With mBEEF, we obtain for polonium substituting for tellurium in a sheet of Ti2TeSe6 (1/5 substitution) (remark: doubtful: it includes the strain energy of another functional's geometry) a substitution energy E_sub of -0.1 eV.
Calculations on MnCo2 (Cmcm) with PET-OMat-S (machine-learned potential) (remark: without LO-TO splitting) yield a highest phonon wavenumber at q = 0 (without LO–TO splitting) of 281 1/cm.